Simulation summary

| Formula | Space group | Case | Method | Remark | Result |
|---|---|---|---|---|---|
| Y3GeC | Pm-3m, no. 221 | - | WC | - | density of states within about 0.2 eV of the Fermi energy 0.439 states/eV per atom |
| Ta4Co | Ibam, no. 72 | - | r2SCAN | - | density of states within about 0.2 eV of the Fermi energy 0.777 states/eV per atom |
| U2N3I3 | Pm | - | LDA+U | doubtful | density of states within about 0.2 eV of the Fermi energy 0.447 states/eV per atom; spin polarization P close to the Fermi level 26.92 % |
| NbS2 | Fmm2, no. 42 | - | PBEsol | - | density of states within about 0.2 eV of the Fermi energy 0.906 states/eV per atom; mean Fermi speed 2.383 10⁵ m/s |
| CrCo | Pnma | at 10 GPa | SOGGA11 | - | density of states within about 0.2 eV of the Fermi energy 1.274 states/eV per atom |
| SrTaB4 | P6/mmm, no. 191 | - | PBEsol | - | density of states within about 0.2 eV of the Fermi energy 0.269 states/eV per atom |
| MgTi3Pt4 | R-3m, no. 166 | - | v2-sregTM | - | density of states within about 0.2 eV of the Fermi energy 0.796 states/eV per atom |
| TaPt5 | C2/m, no. 12 | - | SOGGA | - | density of states within about 0.2 eV of the Fermi energy 0.665 states/eV per atom |
| Ta3P4 | Immm, no. 71 | - | rSCAN | - | density of states within about 0.2 eV of the Fermi energy 0.390 states/eV per atom |
| CsZn4Bi3 | P4/mmm | - | HSE06 | doubtful | density of states within about 0.2 eV of the Fermi energy 0.106 states/eV per atom |
| FeCo3Pt | P21/m, no. 11 | +1.5% biaxial strain in (001), no Poisson relaxation | PBEsol | - | density of states within about 0.2 eV of the Fermi energy 0.942 states/eV per atom; spin polarization P close to the Fermi level -61.62 %; max. atomic spin moment m_s 2.743 μ_B; strain energy E_s 7.957 meV per atom; mean in-plane stress σ_∥ (positive = tensile) 7.106 GPa |
| MnBi2AlO6 | R3, no. 146 | - | PBEsol | - | density of states within about 0.2 eV of the Fermi energy 0.306 states/eV per atom; spin polarization P close to the Fermi level 100 %; max. atomic spin moment m_s 3.342 μ_B |